{"compound": "CoSi2 on Si, type A, Pt first, doped to 3 × 10²⁰ cm⁻³", "method": "PBEsol", "work of separation [J/m²]": 2.76}
{"compound": "TiN/HfO2 (1.9 nm)/SiO2 (0.7 nm) stack with 3 Zr in the cap plane, 3 N in the O plane and 4 Mo in the contact plane", "method": "PBEsol", "work of separation [J/m²]": 7.42}